Computed values

Ba2Pd5Ge4 [Cmce, #64] / r2SCAN meta-GGA / net magnetization 0.00 μB per atom
AlW(PO4)3 [R-3, #148] / r2SCAN meta-GGA / B0 70 GPa
Hf3Os2GaBi [I4/mmm, #139] / r2SCAN meta-GGA / V/N 19.8 Å^3/atom
Cr5Se8 [C2/m, #12] / r2SCAN meta-GGA (remark: the magnetic order is undecided) / net magnetization 1.15 μB per atom
GaAl3As4 [P-43m, #215], substitutional Hf on the Al site (Hf_{Al}) / the study of a defect in HSE06 (with r2SCAN+rVV10's lattice and size correction) / ionisation energy of the Hf donor (E_CBM − ED) from HSE06 0.32 eV / deepest defect level from the nearest band edge (HSE06) 0.32 eV
Gd3Ni2B2N3 [I4/mmm, #139] / r2SCAN meta-GGA / elastic shear modulus 108 GPa / modulus of elasticity in tension 271 GPa
Ni5O8 [R-3m, #166] / r2SCAN+U+rVV10 / V/N 10.1 Å^3/atom
CoRuP2 [P21/m], (011) surface, no spin / r2SCAN meta-GGA / E_vac − EF 5.28 eV
Ba3MgO4 [R-3c, #167] / r2SCAN meta-GGA / density ρ 5.50 g/cm³ / energy above the convex hull of competing phases 134 meV atom⁻¹ / cohesive energy 5.08 eV atom⁻¹
NaCa3Dy2Ru6AlSi5 [P4mm, #99] / r2SCAN meta-GGA (remark: 4f moments left out) / net magnetization 0.00 μB per atom
Hf4Pd7Zn4 [P-43m, #215] / r2SCAN meta-GGA / enthalpy of formation -0.59 eV atom⁻¹
Rb2CuNbTe4 [Fddd, #70] / HSE06 hybrid DFT / computed energy band gap 1.78 eV